DFT results

[DFT-PBEsol] Ti2FePtN (Cmmm) (remark: doubtful: it relaxed to a cell whose proportions differ from the given one's by over 8%): net magnetization = 0.2 μB/atom
[rMS-RPBEl] monoclinic Co₂Pd₂Ni₅ (No. 12): net magnetization = 0.9 μB/atom